First-principles data

Measurements on ZrO2 (monoclinic, P21/c) find a highest zone-centre phonon of 757 cm⁻¹ (highest Raman-active mode, Raman spectroscopy). anatase-type ZrO2 in I41/amd was studied in MACE-MPA-0 (machine-learned potential) (remark: without LO-TO splitting), where its maximum zone-center phonon frequency (no LO-TO splitting) equals 541 cm-1.